DFT results

When an O atom (bonded to 4 In; 2.66 Å from the defect) at an O vacancy with one H 2.6 Å away (charge -1; as H on metal; the missing O was bonded to 3 In; the metals nearest to the vacant site are In at 1.9 Å, In at 2.2 Å, In at 2.3 Å, In at 2.9 Å and Zn at 3.2 Å) in amorphous 10:1:1 indium-gallium-zinc oxide is calculated with HSE06 on r²SCAN geometries (remark: such values missed their lab check; a learned potential made the glass; it may ionize in a larger cell; metals trap two of the electrons, and in HSE06 such forms are almost never as stable as charge +1), the NQCC C_Q for ¹⁷O is 4.01 MHz. We ran LAK on r²SCAN geometries on an O atom (bonded to 1 In and 3 Ga at 1.89 to 2.26 Å) in amorphous In-Ga oxide (In:Ga = 1:5) (defect-free, quenched sample 6) (remark: such values missed their lab check; a learned potential made the glass) and found that its NQCC C_Q for ¹⁷O is 3.23 MHz. We ran LAK on r²SCAN geometries on an O atom (bonded to 3 Ga; to 3 Ga and 1 Zn without the defect; 2.77 Å from the defect) at an O vacancy with one H 3.9 Å away (charge +1; as H on metal; the missing O was bonded to 3 Ga; the metals nearest to the vacant site are Ga at 1.8 Å, Ga at 2.1 Å, Ga at 2.4 Å, Ga at 2.9 Å and Ga at 3.2 Å) in amorphous oxide of Ga and Zn in the atomic ratio 5:1 (remark: such values missed their lab check; a learned potential made the glass) and found that its NQCC C_Q for ¹⁷O is 3.99 MHz. We ran LAK on r²SCAN geometries on an O atom (bonded to 2 In, 1 Ga and 1 Zn; 2.84 Å from the defect) at an O vacancy holding one H (charge +1; as H on metal; the missing O was bonded to 2 In, 1 Ga and 1 Zn; nearest metals Ga at 2.1 Å, In at 2.2 Å, Zn at 2.3 Å, In at 2.9 Å and Ga at 3.5 Å) in amorphous 2:3:1 indium-gallium-zinc oxide (remark: such values missed their lab check; a learned potential made the glass) and found that its NQCC C_Q for ¹⁷O is 2.89 MHz. We ran r²SCAN with semicore states on an O atom (bonded to 4 In at 2.09 to 2.28 Å) (the higher in coupling of 2 such) in amorphous oxide of In and Zn in the atomic ratio 5:1 (melt-quench model no. 5, without defects) (remark: such values missed their lab check; a learned potential made the glass) and found that its NQCC C_Q for ¹⁷O is 2.34 MHz. When an O atom (bonded to 4 In; 3.31 Å from the defect) at interstitial H (charge -1; as a hydroxyl; nearest metals In at 2.5 Å, In at 2.6 Å, In at 2.6 Å, In at 2.7 Å and In at 3.0 Å) in In2O3 (amorphous) is calculated with r2SCAN meta-GGA (remark: such values missed their lab check; a learned potential made the glass; it may ionize in a larger cell; metals trap two of the electrons, and in HSE06 such forms are almost never as stable as charge +1; includes a lasting rearrangement of the glass), the NQCC C_Q for ¹⁷O is 3.03 MHz and the asymmetry parameter of the nuclear quadrupole interaction is 0.78. We ran HSE06 on r²SCAN geometries on an O atom (bonded to 2 In and 2 Ga; 3.23 Å from the defect) at an O vacancy (charge 0; the missing O was bonded to 1 In, 2 Ga and 1 Zn; nearest metals Ga at 1.8 Å, In at 1.8 Å, Zn at 2.5 Å, Ga at 2.5 Å and Ga at 3.5 Å) in amorphous In-Ga-Zn oxide (In:Ga:Zn = 3:2:1) (remark: such values missed their lab check; a learned potential made the glass) and found that its NQCC C_Q for ¹⁷O is 3.07 MHz. When an O atom (bonded to 3 Ga; 2.58 Å from the defect) at an O vacancy (charge +2; the missing O was bonded to 1 In and 2 Ga; nearest metals Ga at 2.0 Å, Ga at 2.3 Å, In at 2.5 Å, Ga at 2.9 Å and Ga at 3.1 Å) in amorphous oxide of In and Ga in the atomic ratio 1:2 is calculated with HSE06 on r²SCAN geometries (remark: such values missed their lab check; a learned potential made the glass), the NQCC C_Q for ¹⁷O is 6.07 MHz. We ran r2SCAN meta-GGA on an O atom (bonded to 3 In and 1 Ga; 2.52 Å from the defect) at an O vacancy holding one H (charge -1; as H on metal; the missing O was bonded to 3 In and 1 Ga; nearest metals Ga at 1.7 Å, In at 1.9 Å, In at 2.4 Å, In at 2.5 Å and In at 3.6 Å) in amorphous In-Ga oxide (In:Ga = 3:1) (remark: such values missed their lab check; a learned potential made the glass; it may ionize in a larger cell; metals trap two of the electrons, and in HSE06 such forms are almost never as stable as charge +1; the sign means little, as η is near 1) and found that its NQCC C_Q for ¹⁷O is -3.06 MHz and its asymmetry parameter of the nuclear quadrupole interaction is 0.99. We ran LAK on r²SCAN geometries on an O atom (bonded to 1 Ga and 2 Zn; 3.97 Å from the defect) at interstitial H (charge +1; as a hydroxyl; nearest metals Ga at 2.3 Å, Ga at 2.4 Å, Ga at 2.6 Å, Zn at 2.6 Å and Zn at 3.0 Å) in amorphous oxide of Ga and Zn in the atomic ratio 2:1 (remark: such values missed their lab check; a learned potential made the glass) and found that its NQCC C_Q for ¹⁷O is 4.62 MHz. When an O atom (bonded to 1 In and 2 Ga; 3.55 Å from the defect) at an O vacancy (charge +2; the missing O was bonded to 3 In and 1 Ga; nearest metals In at 2.4 Å, In at 2.5 Å, Ga at 2.7 Å, In at 2.7 Å and Ga at 3.2 Å) in amorphous oxide of In and Ga in the atomic ratio 1:1 is calculated with LAK on r²SCAN geometries (remark: such values missed their lab check; a learned potential made the glass; the structure isn't a minimum in HSE06), the NQCC C_Q for ¹⁷O is 4.73 MHz. We ran LAK on r²SCAN geometries on an O atom (bonded to 1 In and 2 Ga at 1.84 to 2.09 Å) in amorphous 1:4:1 indium-gallium-zinc oxide (melt-quench model no. 4, without defects) (remark: such values missed their lab check; a learned potential made the glass) and found that its NQCC C_Q for ¹⁷O is 4.94 MHz. We ran LAK on r²SCAN geometries on an O atom (bonded to 1 In, 1 Ga and 2 Zn at 1.89 to 2.30 Å) in amorphous 1:2:1 indium-gallium-zinc oxide (melt-quench model no. 7, without defects) (remark: such values missed their lab check; a learned potential made the glass) and found that its NQCC C_Q for ¹⁷O is -3.35 MHz. When an O atom (bonded to 4 Ga; 2.53 Å from the defect) at an O vacancy (charge +2; the missing O was bonded to 3 Ga; nearest metals Ga at 1.4 Å, Ga at 2.0 Å, Ga at 2.3 Å, Ga at 2.7 Å and Ga at 3.3 Å) in amorphous Ga2O3 is calculated with LAK on r²SCAN geometries (remark: such values missed their lab check; a learned potential made the glass; the sign means little, as η is near 1), the NQCC C_Q for ¹⁷O is -3.53 MHz. When an O atom (bonded to 2 In and 2 Zn at 2.02 to 2.41 Å) in amorphous oxide of In and Zn in the atomic ratio 1:3 (melt-quench model no. 5, without defects) is calculated with LAK on r²SCAN geometries (remark: such values missed their lab check; a learned potential made the glass; the sign means little, as η is near 1), the NQCC C_Q for ¹⁷O is 2.61 MHz. When an O atom (bonded to 2 Ga and 2 Zn; 2.96 Å from the defect) at interstitial H (charge +1; as a hydroxyl; nearest metals Zn at 2.3 Å, Zn at 2.4 Å, Zn at 2.5 Å, Ga at 2.8 Å and Zn at 2.8 Å) in amorphous 1:3:6 indium-gallium-zinc oxide is calculated with r2SCAN meta-GGA (remark: such values missed their lab check; a learned potential made the glass), the NQCC C_Q for ¹⁷O is -2.41 MHz and the asymmetry parameter of the nuclear quadrupole interaction is 0.48. We ran LAK on r²SCAN geometries on an O atom (bonded to 1 Ga and 3 Zn; 3.10 Å from the defect) at an O vacancy with one H 3.8 Å away (charge -1; as H on metal; the missing O was bonded to 2 Ga and 1 Zn; the metals nearest to the vacant site are Zn at 1.7 Å, Ga at 1.8 Å, Zn at 2.1 Å, Zn at 2.4 Å and Zn at 2.8 Å) in amorphous oxide of Ga and Zn in the atomic ratio 1:2 (remark: such values missed their lab check; a learned potential made the glass; metals trap two of the electrons, and in HSE06 such forms are almost never as stable as charge +1) and found that its NQCC C_Q for ¹⁷O is 1.77 MHz. When an O atom (bonded to 3 In; 2.80 Å from the defect) at an O vacancy with one H 2.7 Å away (charge -1; as H on metal; the missing O was bonded to 3 In and 1 Zn; the metals nearest to the vacant site are In at 1.5 Å, In at 2.1 Å, Zn at 2.2 Å, In at 2.4 Å and In at 3.7 Å) in amorphous In-Zn oxide (In:Zn = 2:1) is calculated with LAK on r²SCAN geometries (remark: such values missed their lab check; a learned potential made the glass; it may ionize in a larger cell; metals trap two of the electrons, and in HSE06 such forms are almost never as stable as charge +1), the NQCC C_Q for ¹⁷O is 3.71 MHz. We ran HSE06 on r²SCAN geometries on an O atom (neighbours Ga at 1.86 Å (which has 4 O), In at 2.25 Å (5 O), In at 2.35 Å (6 O), In at 2.41 Å (6 O); 2.4 Å from the defect) at an O vacancy (charge 0; the missing O was bonded to 1 In and 2 Ga; nearest metals Ga at 1.7 Å, Ga at 2.0 Å, In at 2.4 Å, In at 2.9 Å and Ga at 3.7 Å) in amorphous In-Ga oxide (In:Ga = 2:1) (remark: such values missed their lab check; a learned potential made the glass; it may ionize in a larger cell; the sign means little, as η is near 1) and found that its NQCC C_Q for ¹⁷O is 3.58 MHz and its asymmetry parameter of the nuclear quadrupole interaction is 1. When an O atom (bonded to 1 In and 3 Zn; 2.79 Å from the defect) at interstitial H (charge -1; as H on metal; nearest metals Zn at 1.7 Å, Zn at 1.9 Å, Zn at 2.5 Å, Zn at 2.8 Å and Zn at 3.1 Å) in amorphous 2:1:3 indium-gallium-zinc oxide is calculated with LAK on r²SCAN geometries (remark: such values missed their lab check; a learned potential made the glass; usually not the lowest form at this charge; includes a lasting rearrangement of the glass), the NQCC C_Q for ¹⁷O is 3.07 MHz. We ran r2SCAN meta-GGA on an O atom (bonded to 4 Zn; 2.99 Å from the defect) at an O vacancy (charge +2; the missing O was bonded to 4 Zn; nearest metals Zn at 2.1 Å, Zn at 2.6 Å, Zn at 2.7 Å, Zn at 2.8 Å and Zn at 3.4 Å) in amorphous Ga-Zn oxide (Ga:Zn = 1:5) (remark: such values missed their lab check; a learned potential made the glass; the sign means little, as η is near 1) and found that its NQCC C_Q for ¹⁷O is 1.34 MHz and its asymmetry parameter of the nuclear quadrupole interaction is 1. When an O atom (bonded to 1 Ga and 2 Zn; 3.32 Å from the defect) at interstitial H (charge -1; as a hydroxyl; nearest metals Zn at 2.2 Å, Zn at 2.3 Å, Zn at 2.4 Å, Zn at 2.5 Å and Zn at 2.8 Å) in amorphous Ga-Zn oxide (Ga:Zn = 1:1) is calculated with LAK on r²SCAN geometries (remark: such values missed their lab check; a learned potential made the glass; metals trap two of the electrons; includes a lasting rearrangement of the glass), the NQCC C_Q for ¹⁷O is 4.71 MHz. We ran LAK on r²SCAN geometries on an O atom (bonded to 3 In and 1 Zn; 3.45 Å from the defect) at two interstitial H from a split H2 (charge 0; as one H on metal and a hydroxyl; the metals nearest to either H are In at 1.8 Å, In at 2.6 Å, In at 2.6 Å, In at 2.6 Å and In at 2.7 Å) in amorphous 4:1:1 indium-gallium-zinc oxide (remark: such values missed their lab check; a learned potential made the glass) and found that its NQCC C_Q for ¹⁷O is -3.34 MHz. When an O atom (bonded to 2 In and 2 Zn; 3.87 Å from the defect) at two interstitial H from a split H2 (charge 0; as one H on metal and a hydroxyl; the metals nearest to either H are Zn at 1.7 Å, In at 2.1 Å, Zn at 2.5 Å, Zn at 2.5 Å and In at 2.7 Å) in amorphous phase of InGaZnO4 (270 K/ps quench) is calculated with HSE06 on r²SCAN geometries (remark: such values missed their lab check; a learned potential made the glass), the NQCC C_Q for ¹⁷O is 3.44 MHz.